DFT results

- orthorhombic AuInTe2 (space group No. 49), freestanding sheet, 2-layer-thick film: rVV10 E_vac − E_VBM 5.4 eV
- tetragonal SrPtAl2Si (100) (space group No. 107), t_film = 8.4 Å: DFT-HSE06 work function Φ 3.8 eV
- CaIr2GaSi (space group P4/nmm): DFT-r2SCAN N(E) within ~0.2 eV of E_F 0.299 states/eV per atom
- orthorhombic In3Sn5 (space group No. 47), neutral Sn vacancy (site 2 of 4), supercell of 32 atoms, under indium-rich conditions: DFT-PBEsol formation energy E_f 0.4 eV
- Ca3Mg4Y2, (0001) film, about 10 Å thick (on the ordered crystal's own axes): LDA (VWN) N(E) within ~0.2 eV of E_F 1.034 states/eV per atom
- tetragonal YAgSe2 (001) (space group No. 113), t_film = 4.3 Å: DFT-PBEsol calculated bandgap 2.4 eV
- K3MnH5 (space group I4/mcm), neutral H vacancy (1-fold site), 36-atom cell: DFT-HSE06 (remark: not the ground state) calculated widest DOS gap near the Fermi level E_F 2.030 eV, calculated energy of the lowest unoccupied state relative to the highest occupied state 1.468 eV, net spin magnetic moment per cell 19 μB, maximum local spin moment 3.751 μB
- tetragonal Ta2Pd3 (space group No. 139): r2SCAN+SOC N(E) within ~0.2 eV of E_F 0.639 states/eV per atom
- rhombohedral Ge2Bi2Te5 (space group No. 160), substitutional Sb on the Bi site (site 2 of 2), 1 in every 8 substituted: HISS calculated widest DOS gap near the Fermi level E_F 0.503 eV, calculated energy of the lowest unoccupied state relative to the highest occupied state 0.503 eV
- tetragonal AgZnGa (space group No. 107): DFT-r2SCAN N(E) within ~0.4 eV of E_F 0.231 states/eV per atom
- tetragonal Ti3MoCo2 (101) (space group No. 123), t_film = 5.7 Å: DFT-r2SCAN work function Φ 4.0 eV
- monoclinic Ga2AlP2Sb (010) (space group No. 8), t_film = 4.0 Å: GW (G0W0@r2SCAN) calculated smallest valence-to-conduction band gap at the same k-point 3.362 eV
- cubic CoPtZn2 (110) (space group No. 225), t_film = 10.4 Å: DFT-PBEsol (remark: doubtful) N(E) within ~0.2 eV of E_F 0.909 states/eV per atom, degree of spin polarisation around E_F -54.86 %, maximum local spin moment 1.185 μB
- orthorhombic Hf3CSb (100) (space group No. 63), t_film = 3.5 Å: rev-vdW-DF2 (remark: doubtful: it includes the strain energy of another functional's geometry) surface energy σ 2.1 J m-2
- cubic TiNbVSn (110) (space group No. 216), t_film = 9.1 Å: PBEsol+DMFT highest long-lived on-site d-electron moment in the paramagnetic (PM) phase 1.202 μB, highest instantaneous on-site magnetic moment of the d electrons 2.318 μB, QP mass enhancement 1.573
- orthorhombic Ca3Pd2Au (010) (space group No. 65), t_film = 22.2 Å: r2SCAN+SOC surface energy σ 0.8 J m-2